Computed values

r2SCAN run on near-interface Si dangling bond backed by three Si, HfO2 on Si(001), 0.6 Å into the silicon from its upper (001) interface with HfO2 (interface 1) (remark: one site in one model; the same calculation in HSE06 failed its lab check) finished: energy of the 0/-1 charge transition level above the valence-band maximum of silicon = 0.62 eV
HSE06 run on interstitial H near the SiO2/Si(110) interface, 2.2 Å into Si, measured from interface 1, 2 Si bonds (q = +1), 1 Si bonds (q = -1) (remark: one site in one model; a metastable level; this method missed its lab check) finished: energy of the 0/-1 charge transition level above the valence-band maximum of silicon = 0.62 eV, EC − Et (0/-1, Si) = 0.51 eV, (0/-1) charge transition level above the VBM of amorphous SiO2 = 4.16 eV, separation between the amorphous SiO2 conduction-band edge and the 0/-1 trap level, EC − Et = 3.32 eV
r2SCAN run on interstitial H near the interface of Si3N4 on Si(001), 0.5 Å into the Si from interface 1, bonded to 1 N at charge +1, bonded to 2 Si at charge -1 (remark: one site in one model; one charge is only metastable; the H stays a proton, with its electrons on the stack's own atoms; the same calculation in HSE06 missed its lab check) finished: energy of the +1/0 charge transition level above the valence-band maximum of silicon = 1.33 eV
HSE06 run on Si vacancy (V_Si) near the interface of a coherent Si0.75Ge0.25 film on Si(001), Si0.75Ge0.25 side of interface 1, depth 4.8 Å, 4 Si first neighbours (remark: one site in one model; one charge is only metastable; the defect moves or rebonds away from this site; includes a wider rearrangement of the stack; this method missed its lab check) finished: energy of the +1/0 charge transition level above the valence-band maximum of silicon = 0.05 eV, EC − Et (+1/0, Si) = 1.08 eV
TASK run on H interstitial near the interfaces of a HfO2/SiO2/Si(001) gate stack, 0.2 Å on the Si side of interface 1, the top Si(001) face under SiO2, coordinated by 2 Si at charge +1 and by 1 Si at charge -1 (remark: one site in one model; the same calculation in HSE06 missed its lab check) finished: energy of the +1/0 charge transition level above the valence-band maximum of silicon = 0.59 eV, energy of the 0/-1 charge transition level above the valence-band maximum of silicon = 0.57 eV
HSE06 run on an O vacancy near the interface of Si4O5N2 on Si(001), 2.7 Å into the amorphous Si4O5N2 from interface 2, at a site bonded to 2 Si (remark: one site in one model; one charge is only metastable; this method missed its lab check) finished: energy of the +1/0 charge transition level above the valence-band maximum of silicon = -0.61 eV, EC − Et (+1/0, Si) = 1.73 eV, (+1/0) charge transition level above the VBM of amorphous Si4O5N2 = 1.69 eV, separation between the amorphous Si4O5N2 conduction-band edge and the +1/0 trap level, EC − Et = 4.31 eV
r2SCAN run on O vacancy near the interface of Hf0.5Zr0.5O2 on SiO2 on Si(001), 0.1 Å into the amorphous Hf0.5Zr0.5O2 from interface 3, the second interface of SiO2 with Hf0.5Zr0.5O2, at a site bonded to 1 Si + 1 Zr (remark: one site in one model; one charge is only metastable; a lower structure may be missing; the same calculation in HSE06 missed its lab check) finished: energy of the +2/0 charge transition level above the valence-band maximum of silicon = -0.50 eV
HSE06 run on an N dangling bond (backed by two Si) with added H near the interface of Si2N2O on Si(001), 0.4 Å into the amorphous Si2N2O from interface 1 (remark: one site in one model; one charge is only metastable; a lower structure may be missing; its depth differs with its charge; this method missed its lab check) finished: energy of the +2/0 charge transition level above the valence-band maximum of silicon = -0.21 eV